DFT results

marcasite-type OsP₂, uniaxial ε_[100] = +2%, ε_⊥ = 0; DFT-LDA; total energy per atom referenced to zero strain 7.752 meV per atom; uniaxial stress (tension positive) 8.535 GPa
HfWC₂ (R3̄m), ε_[11̄00] = +1%, uniaxial; MACE-MPA-0 (machine-learned potential); total energy per atom referenced to zero strain 1.449 meV per atom; uniaxial stress (tension positive) 4.136 GPa
zinc-blende HgSe (F-43m), +1.2% biaxial strain in the (001) plane; Stillinger-Weber (force field); total energy per atom referenced to zero strain 1.541 meV per atom; mean biaxial stress (tension positive) 0.725 GPa
PtCu (P3m1), (0001) biaxial strain, ε = +1.5%; MEAM (force field); total energy per atom referenced to zero strain 5.278 meV per atom; mean biaxial stress (tension positive) 3.974 GPa
ordered BaZr₀.₅Ti₀.₅O₃ (Fm3̄m), ε_[110] = -0.5%, uniaxial; rigid-ion Morse (force field); total energy per atom referenced to zero strain 0.256 meV per atom; uniaxial stress (tension positive) -1.206 GPa
Fe2Pt3Pd3 (P4mm), -2.25% biaxial strain in the (001) plane, other dimensions held; EAM (force field); total energy per atom referenced to zero strain 23.19 meV per atom; mean biaxial stress (tension positive) -12.50 GPa
MoSeTe, two-dimensional crystal, +1.5% uniaxial strain along the shortest lattice vector; Stillinger-Weber (force field); total energy per atom referenced to zero strain 2.095 meV per atom; 2D uniaxial stress σ (positive in tension) 1.302 N/m
TiCo (Pm-3m), -4.5% biaxial strain in the (001) plane; PET-OMat-S (machine-learned potential); total energy per atom referenced to zero strain 21.35 meV per atom; mean biaxial stress (tension positive) -4.740 GPa
BAs (P6₃/mmc), (0001) biaxial strain, ε = -1.5%; GFN1-xTB (tight binding); total energy per atom referenced to zero strain 14.28 meV per atom; mean biaxial stress (tension positive) -9.355 GPa
ordered AlSe₀.₇₅S₀.₂₅ (P3m1), (0001) biaxial strain, ε = -0.5%; PET-OMAD-S+D3(BJ) (machine-learned potential); total energy per atom referenced to zero strain 0.383 meV per atom; mean biaxial stress (tension positive) -0.581 GPa
GeSi2O6 (C2), +1.5% uniaxial strain along [001], other dimensions held; rigid-ion Morse (force field); total energy per atom referenced to zero strain 0.739 meV per atom; uniaxial stress (tension positive) 1.135 GPa
In₄N₃Cl₃ (Cm), (001) biaxial strain, ε = +0.5%; GGA-PBE; total energy per atom referenced to zero strain 0.229 meV per atom; mean biaxial stress (tension positive) 0.319 GPa